At the HSE06 + spin-orbit coupling level, Zn0.0625Cd0.4375Mg0.5Se/Cd0.375Mg0.625S0.375Te0.625 on GaSb(110) shows a conduction band lineup (second layer measured from the first layer) of 0.471 eV, a valence band lineup (first layer measured from the second layer) of -0.578 eV, a computed band gap E_g of the first layer of 2.23 eV and a computed band gap E_g of the second layer of 2.12 eV.
At the r2SCAN+rVV10 level, hexagonal MoN (11-20)/orthorhombic Tl2BeF4 (100) shows a smallest cross-interface atomic separation of 2.20 Å and an interfacial dipole of 1.10 eV.
According to r2SCAN+rVV10, CrSi2-type NbGe2 (0001)/cubic LaPd3 (111) has a work of separation of 2.70 J m⁻², a smallest cross-interface atomic separation of 2.44 Å and a work function of the film minus that of the substrate of 0.688 eV.
According to r2SCAN+rVV10, Pm-3n Nb3Ge(111) on R-3m NiBr2(0001) (remark: this method failed a lab check: work of separation) has a work of separation of 1.03 J m⁻².